{"compound": "cubic perovskite PbZrO3", "method": "DFT-PBEsol", "formation energy [eV atom⁻¹]": -2.5}
{"compound": "Sr3Zn6Ga3PbGe2", "space_group": "Fmm2, orthorhombic", "method": "DFT-PBEsol", "formation energy [eV atom⁻¹]": -0.4}
{"compound": "EuMg5", "space_group": "P6/mmm", "method": "hybrid DFT (HSE06)", "formation energy [eV atom⁻¹]": -0.1}
{"compound": "V3Ir3Ge2Si", "space_group": "P-62m, hexagonal", "method": "r2SCAN-L", "remark": "doubtful: it includes the strain energy of another functional's geometry", "formation energy [eV atom⁻¹]": -0.4}
{"compound": "Sc5AuAg4", "space_group": "P4/mmm", "method": "DFT-PBEsol", "formation energy [eV atom⁻¹]": -0.4}
{"compound": "mercury lead selenide (HgPbSe)", "space_group": "P4/nmm, tetragonal", "method": "DFT (r2SCAN)", "formation energy [eV atom⁻¹]": -0.4}
{"compound": "LaAu2Sn intermetallic", "space_group": "R-3m, rhombohedral", "method": "DFT-PBEsol", "formation energy [eV atom⁻¹]": -0.7}
{"compound": "C18H4F4N4Te4", "space_group": "P-1, triclinic", "method": "rVV10", "formation energy [eV atom⁻¹]": 0.0}
{"compound": "Hg3SSe2", "space_group": "P3m1, trigonal", "method": "hybrid DFT (HSE06)", "remark": "doubtful: it includes the strain energy of another functional's geometry", "formation energy [eV atom⁻¹]": -0.3}
{"compound": "Na2AgPS4", "space_group": "I-4", "method": "DFT-PBEsol", "formation energy [eV atom⁻¹]": -0.7}
{"compound": "VNb2Mo4 intermetallic", "space_group": "R3m, rhombohedral", "method": "PET-OMAD-S (machine-learned potential)", "formation energy [eV atom⁻¹]": 0.3}
{"compound": "Sc2Rh4TlAl intermetallic", "space_group": "P4/mmm, tetragonal", "method": "MACE-MPA-0 (machine-learned potential)", "formation energy [eV atom⁻¹]": -0.8}
{"compound": "AlB2-type CrB2", "space_group": "P6/mmm", "observed": "formation enthalpy = -30 kcal/mol (hexagonal)", "method": "DFT (r2SCAN)", "remark": "doubtful: it includes the strain energy of another functional's geometry", "formation energy [eV atom⁻¹]": -0.3}
{"compound": "C12H4At4Se2S4", "space_group": "P-1, triclinic", "method": "MS1", "remark": "doubtful: it includes the strain energy of another functional's geometry", "formation energy [eV atom⁻¹]": 0.3}
{"compound": "BaIrPb intermetallic", "space_group": "P4/nmm, tetragonal", "method": "SOGGA", "formation energy [eV atom⁻¹]": -0.2}
{"compound": "Co2Sn3 intermetallic", "space_group": "P63/mmc, hexagonal", "method": "PET-OMat-S (machine-learned potential)", "formation energy [eV atom⁻¹]": 0.0}